Calculated properties

At the r2SCAN+SOC level, the point defect Ir_Nb^{0} in tetragonal NbIr2Rh (P4/mmm, #123) (simulation box of 32 atoms) shows a mean density of states in a window of roughly ±0.4 eV centred on EF of 0.609 states/eV per atom.
According to N12, tetragonal Ba2MgCu2 (P4/mbm, #127) has a mean density of states in a window of roughly ±0.4 eV centred on EF of 0.677 states/eV per atom.